Simulation summary

[r2SCAN+rVV10] t-Hf0.5Zr0.5O2 (100) slab in vacuum (P42/nmc, 8 cation layers), indexed on a 3.6 × 3.6 × 5.2 Å cell, Hf and Zr in alternate planes, with 3 HCl taken up on each face per 37 Å² cell (remark: not checked against measurements): surface stress f along the 5.18 Å cell axis (f > 0 for tension) = -2.04 N/m, transverse surface stress (90° to the 5.18 Å cell axis, tensile > 0) = 1.04 N/m, absolute in-plane shear surface stress parallel to the 5.18 Å cell edge = 0.04 N/m